Crystal; Space group; System; Method; Result
Ba2CaTi3O9; Cmmm; +2.4% shear strain between [001] and [100]; MACE-MPA-0+D3(BJ) (machine-learned potential); "strain-induced change in total energy 2.569 meV/atom; shear stress τ 2.766 GPa"
K₂Mn₆O₇; P4₂/mnm; -; PBE+U; net magnetization 0.00 μB per atom